| crystal | symmetry | functional | formation energy referenced to the Fm3̄m phases of MgRh₂Si and MgRh₂Al [meV per atom] |
|---|---|---|---|
| Mg₂Rh₄AlSi | P4/mmm | RPA@r2SCAN | -26.25 |